compound & space group & case & theory & result \\
\hline
ZnBeSe2 & I-42d & +1.5% shear strain between [110] and [001] & PBEsol+D3 & energy difference ΔE with respect to the unstrained lattice 0.699 meV per atom; shear stress 0.792 GPa \\
tetragonal K$_{2}$MgGeSe$_{4}$ & No. 121 & ε$_{biax}$ = +3.6% in the (110) plane & LDA & energy difference ΔE with respect to the unstrained lattice 12.02 meV per atom; mean biaxial stress (tension positive) 2.012 GPa \\